r2SCAN + spin-orbit coupling run on Ba3MoO9Sc2 (P-3m1, #164), n-type conduction finished: absolute Seebeck coefficient S(T = 900 K) at doping level N = 1e+18 cm⁻³ = -792 μV K⁻¹, absolute Seebeck coefficient S(T = 900 K) at doping level N = 1e+19 cm⁻³ = -594 μV K⁻¹, absolute Seebeck coefficient S(T = 900 K) at doping level N = 1e+20 cm⁻³ = -396 μV K⁻¹, absolute Seebeck coefficient S(T = 900 K) at doping level N = 1e+21 cm⁻³ = -197 μV K⁻¹
HSE06 + spin-orbit coupling run on GeInTe3 (R-3, #148), holes finished: absolute Seebeck coefficient S(T = 900 K) at doping level N = 1e+18 cm⁻³ = 518 μV K⁻¹, absolute Seebeck coefficient S(T = 900 K) at doping level N = 1e+19 cm⁻³ = 451 μV K⁻¹, absolute Seebeck coefficient S(T = 900 K) at doping level N = 1e+20 cm⁻³ = 266 μV K⁻¹, absolute Seebeck coefficient S(T = 900 K) at doping level N = 1e+21 cm⁻³ = 110 μV K⁻¹
HSE06 + spin-orbit coupling run on KHgF3 (Pm-3m), holes finished: absolute Seebeck coefficient S(T = 900 K) at doping level N = 1e+18 cm⁻³ = 764 μV K⁻¹, absolute Seebeck coefficient S(T = 900 K) at doping level N = 1e+19 cm⁻³ = 566 μV K⁻¹, absolute Seebeck coefficient S(T = 900 K) at doping level N = 1e+20 cm⁻³ = 367 μV K⁻¹, absolute Seebeck coefficient S(T = 900 K) at doping level N = 1e+21 cm⁻³ = 169 μV K⁻¹
r2SCAN + spin-orbit coupling run on As2AuK5 (P63/mmc, #194), n-type conduction (remark: The undoped crystal's own electrons and holes change the coefficient by 10 μV/K or more up to 10¹⁸ per cm³ at 900 K, and the second set's often at heavier doping and lower temperature too. Those values hang on the gap, and on giving electrons and holes the same relaxation time. r2SCAN usually makes a gap too narrow. HSE06 gives these bands a gap of 1.00 eV) finished: absolute Seebeck coefficient S(T = 900 K) at doping level N = 1e+18 cm⁻³ = -379 μV K⁻¹, absolute Seebeck coefficient S(T = 900 K) at doping level N = 1e+19 cm⁻³ = -291 μV K⁻¹, absolute Seebeck coefficient S(T = 900 K) at doping level N = 1e+20 cm⁻³ = -130 μV K⁻¹